Calculated properties

Compound; Symmetry; System; Theory; Remark; Formation energy [eV]
tetragonal B1 Co2 La1 P1; I4mm; neutral B_P, relative to the pure elements, supercell of 25 atoms; DFT (r2SCAN); -; 1.60
cubic Mn4 V1 Zr1; F-43m; neutral vanadium-on-Zr antisite, relative to the pure elements, supercell of 24 atoms; DFT (r2SCAN); doubtful; 0.64
monoclinic Hf4 Se9 Sn1 Te1; Cm; neutral V_Se (site 9 of 9), relative to the pure elements, supercell of 30 atoms; HSE06+D3(BJ); doubtful: it includes the strain energy of another functional's geometry; 3.63
trigonal C4 Si2 Ta1 Ti5; P-3m1; neutral V_Ta, relative to the pure elements, supercell of 48 atoms; DFT-PBEsol; -; 6.31